Within TASK, ordered Mg0.5Cd0.5Cl (C2/m) is found to have a reciprocal of the direction-averaged inverse hole effective mass of 0.372 m0.

Within rSCAN, ZrPbP2O8 (C2/m) (in the unit cell of BaZrP2O8) (remark: doubtful) is found to have a reciprocal of the direction-averaged inverse hole effective mass of 3.131 m0.